First-principles data

Compound  Symmetry  Case  Theory  Remark  Result
Pt3Cd2Cu  #164  with the lattice vectors of Pt3Ag2Cu  OFR2  -  DOS within ~0.2 eV of EF 0.497 states/eV per atom
MgNi2Al  #123  uniaxial strain ∥ [110]: +2.25%, transverse dimensions constant  PBEsol  -  wavenumber of the lowest-lying optical phonon at the Brillouin zone centre (negative if imaginary) 160.1 cm^-1
Mn2CoGe  #216  -3% (001) biaxial strain  HSE06  -  computed Eg 0.00 eV
Pb2AlNbO6  #87  -  WC  doubtful  mh* (harmonic average over directions) 0.412 m_0
ordered Cd0.25Hg0.75O  #6  -1% (010) biaxial strain  LDA  -  computed Eg 0.40 eV
BaNiSi2  R3m  -  PBEsol  -  orientation-averaged ρλ product 20.57 10⁻¹⁶ Ω m²; ρ0λ within the basal plane 16.98 10⁻¹⁶ Ω m²; bulk resistivity × MFP, c direction 35.70 10⁻¹⁶ Ω m²; VRH Poisson's ratio 0.289; longitudinal sound velocity vl (polycrystalline) 5.060 km s⁻¹; shear sound speed (polycrystalline) 2.757 km s⁻¹
Mn3HgTe4  #1  uniaxial [010] strain of +3%  r2SCAN+rVV10  -  largest local spin magnetic moment μ_spin 4.512 μ_B
TiPd2In  Fm-3m  -  HSE06  -  DOS within ~0.2 eV of EF 0.656 states/eV per atom; mean Fermi speed 4.088 10⁵ m/s; shear modulus (VRH average) 36.63 GPa; Hill Young's modulus EH 102.0 GPa; C11 175.6 GPa; C12 147.8 GPa